First-principles data

## aqueous cleavage of the Si-C bond of Si(OH)2-CH2 in the ring Si(OH)2CH2(SiH2CH2) (a cluster model of SiC or SiCO) by water, direct mechanism in pure water, no adduct, 3 extra explicit H2O
ωB97M-V/SMD//B3LYP-D4 results
remark: this method missed its lab check; the change with temperature is unreliable
Δ‡G at 80 °C (greatest increase from the reactants or any preceding local minimum): 133.6 kJ mol⁻¹
log10 of the pseudo-first-order Eyring rate constant per bond in s⁻¹ at 80 °C in pure water: -6.9
Δ‡G at 160 °C (greatest increase from the reactants or any preceding local minimum): 148.9 kJ mol⁻¹
log10 of the pseudo-first-order Eyring rate constant per bond in s⁻¹ at 160 °C in pure water: -5.0

## the aqueous oxidation of the Ge-Si bond of Ge(SiH3)3-SiH3 (a cluster model of SiGe) by H2O2 with NH3, 3 further explicit waters, etchant at 1 mol/L, its parts already together, multistep oxidation
ωB97M-V/SMD//B3LYP-D4 results
remark: this method missed its lab check; the change with temperature is unreliable; ωB97M-V's barriers for Ge and SiGe are far above those from measured etch rates
Δ‡G at 80 °C (greatest increase from the reactants or any preceding local minimum): 73.8 kJ mol⁻¹
log10 of the per-bond transition state theory rate in s⁻¹ at 80 °C with 1 M preformed etchant complex: 2.0

## aqueous cleavage of the Ge-H bond of GeH<sub>3</sub>-H by OH⁻ with N(CH<sub>3</sub>)<sub>4</sub>⁺, extra explicit H2O: 3, etchant: 1 mol/L, preassociated, mechanism: associative
ωB97M-V/SMD//B3LYP-D4 results
remark: this method missed its lab check; the change with temperature is unreliable; rough, as its top isn't a saddle; ωB97M-V's barriers for Ge and SiGe are far above those from measured etch rates
Δ‡G at 80 °C (greatest increase from the reactants or any preceding local minimum): 120.0 kJ mol⁻¹
log10 of the per-bond transition state theory rate in s⁻¹ at 80 °C with 1 M preformed etchant complex: -4.9

## reaction Ge(GeH<sub>3</sub>)(OH)F-GeH<sub>3</sub> + HF<sub>2</sub>⁻ (Ge-Ge cleavage, aqueous, Ge cluster model), 3 additional explicit water molecules, 1 M etchant, associative mechanism
ωB97M-V/SMD//B3LYP-D4 results
remark: this method missed its lab check; the change with temperature is unreliable; ωB97M-V's barriers for Ge and SiGe are far above those from measured etch rates
Δ‡G at 80 °C (greatest increase from the reactants or any preceding local minimum): 135.8 kJ mol⁻¹
log10 of the reaction rate per bond in 1/s from the Eyring equation at 80 °C with 1 M etchant: -7.2